| Formula | Case | Method | Sc–Cl bond distance [Å] | Length of the shortest Sc–OH₂ bond [Å] | Maximum Sc–O(water) bond length [Å] |
|---|---|---|---|---|---|
| aqueous [ScCl(H2O)7]²⁺ | square antiprismatic, singlet | B3LYP-D4/C-PCM with no outer waters | 2.548 | 2.230 | 2.291 |